DFT results

Within PET-OMAD-S (machine-learned potential), Zr3HfP2 in #107 (remark: without LO-TO splitting) is found to have a highest phonon wavenumber at q = 0 (without LO–TO splitting) of 335 cm⁻¹.
SnAlV3Nb3 in #146 was studied in DFT-r2SCAN, where its mean density of states in a window of roughly ±0.2 eV centred on EF equals 1.356 states/eV per atom.